Calculated properties

At the DFT (PBE) level, SnPb<sub>4</sub>SeTe<sub>4</sub>(100) surface (Imm2, orthorhombic) (9.1 Å thin film) shows a surface formation energy of 0.2 J/m².

At the PET-OMat-S (machine-learned potential) level, the (11-20) surface of Al3As2Sb (P3m1) (4.1 Å film) shows a surface formation energy of 0.5 J/m².

At the PET-OMat-S (machine-learned potential) level, C40 NbSi<sub>2</sub>(0001) surface (8.8 Å thin film) shows a surface formation energy of 1.9 J/m².

At the DFT (PBE) level, Au<sub>4</sub>ZrHf(100) surface (C2/m, monoclinic) (17.4 Å thin film) (remark: doubtful: it includes the strain energy of another functional's geometry) shows a surface formation energy of 1.7 J/m².

According to EAM (force field), the (0001) surface of TiW4 (R-3m) (4.6 Å film) has a surface formation energy of 3.3 J/m².

According to DFT (r2SCAN), ZnNa<sub>2</sub>(101) surface (I4/mcm, tetragonal) (9.0 Å thin film) (remark: doubtful: it includes the strain energy of another functional's geometry) has a surface formation energy of 0.3 J/m².

According to DFT-LDA, ZnCdO<sub>2</sub>(11-20) surface (P3m1, trigonal) (8.4 Å thin film) (remark: doubtful: it includes the strain energy of another functional's geometry) has a surface formation energy of 1.1 J/m².

According to DFT (r2SCAN), HfSiC<sub>2</sub>(11-20) surface (R3m, rhombohedral) (9.9 Å thin film) (remark: doubtful: it includes the strain energy of another functional's geometry) has a surface formation energy of 1.6 J/m².

According to DFT (PBEsol), the (100) surface of Ag2AlGaAs2I2 (C2) (6.1 Å film) has a surface formation energy of 0.3 J/m².

According to PET-OMat-S (machine-learned potential), the (11-20) surface of CuPt-ordered InGaSb2 (R3m) (4.4 Å film) has a surface formation energy of 0.3 J/m².

At the DFT (r2SCAN) level, PdRuSi<sub>4</sub>(11-20) surface (R-3m, rhombohedral) (4.0 Å thin film) (remark: doubtful: it includes the strain energy of another functional's geometry) shows a surface formation energy of 1.2 J/m².

According to WC, the (10-10) surface of wurtzite ZnSe (P63mc) (13.8 Å film) (remark: doubtful: it includes the strain energy of another functional's geometry) has a surface formation energy of 0.4 J/m². When ZnSe (F-43m) is measured, the surface energy is 0.6 J/m² ((110) face, fracture energy, fracture experiments).

At the PET-OMAD-S (machine-learned potential) level, rock-salt LaAs(001) surface (Fm-3m, cubic) (6.2 Å thin film) shows a surface formation energy of 0.5 J/m².

At the DFT (PBE) level, CuCo(11-20) surface (P-6m2, hexagonal) (8.6 Å thin film) (remark: doubtful: it includes the strain energy of another functional's geometry) shows a surface formation energy of 2.4 J/m².

According to revPBE, the (001) surface of W4GaS8 (F-43m) (4.9 Å film) (remark: doubtful: it includes the strain energy of another functional's geometry) has a surface formation energy of 0.4 J/m².

At the CHGNet 0.3.0 (machine-learned potential) level, the (100) surface of FeB-type TiSi (Pnma) (12.9 Å film) shows a surface formation energy of 1.6 J/m².

According to DFT (PBE), PbSiGe<sub>2</sub>(010) surface (Cm, monoclinic) (6.3 Å thin film) has a surface formation energy of 0.5 J/m².

According to rigid-ion Morse (force field), the (001) surface of GeO2 (I41/amd) (13.7 Å film) has a surface formation energy of 1.6 J/m².

At the DFT (PBEsol) level, 2H delafossite AlCuO<sub>2</sub>(11-20) surface (7.2 Å thin film) (remark: doubtful: it includes the strain energy of another functional's geometry) shows a surface formation energy of 1.5 J/m².

At the DFT (PBEsol) level, SrCsBr<sub>3</sub>(001) surface (Pnma, orthorhombic) (12.1 Å thin film) shows a surface formation energy of 0.2 J/m².

According to DFT (PBE), PtTe<sub>2</sub>(10-10) surface (P-3m1, trigonal) (3.5 Å thin film) (remark: doubtful: it includes the strain energy of another functional's geometry) has a surface formation energy of 0.2 J/m².

According to PET-OMat-S (machine-learned potential), Pb<sub>5</sub>S<sub>4</sub>Se(010) surface (Immm, orthorhombic) (8.9 Å thin film) has a surface formation energy of 0.2 J/m².

At the PET-OMat-S (machine-learned potential) level, Ta<sub>2</sub>ZrC<sub>3</sub>(100) surface (P2<sub>1</sub>/m, monoclinic) (16.6 Å thin film) shows a surface formation energy of 2.9 J/m².

At the SevenNet-0 (machine-learned potential) level, the (001) surface of rock-salt ZrC (Fm-3m) (11.7 Å film) shows a surface formation energy of 1.7 J/m². Measurements on ZrC (Fm-3m) find a mean surface energy of 0.9 J/m².